Calculated properties

DFT-r2SCAN run on Mn2DySi2 (I4/mmm, tetragonal) finished: reflectivity at 450 nm = 47 %, reflectivity at 550 nm = 47 %, reflectivity at 633 nm = 49 %, reflectivity at 650 nm = 50 %
DFT-r2SCAN run on CuPd6Ba2Si (C2/m, monoclinic) finished: nearest-neighbour Pd–Si distance = 2.37 Å, nearest-neighbour Pd–Cu distance = 2.57 Å, nearest-neighbour Ba–Pd distance = 3.17 Å
DFT-r2SCAN run on Al9Ir3Sc2 (C2/c, monoclinic) finished: heat of formation = -0.90 eV/atom
DFT-r2SCAN run on InZnCu6 (Pmm2, orthorhombic) finished: occupation n_5p per In atom = 3.0, indium 5p band centre (filled states only, Fermi level at zero) = -3.87 eV